First-principles data

| formula | space group | case | functional | dimensionless electron–phonon coupling λ_el-ph | electronic mean free path ℓ at room temperature [nm] |
|---|---|---|---|---|---|
| ordered Zr0.5Hf0.5Ru | Fm-3m, No. 225 | on the lattice of ZrNbRu2 | DFT-r2SCAN | 0.135 | 39.47 |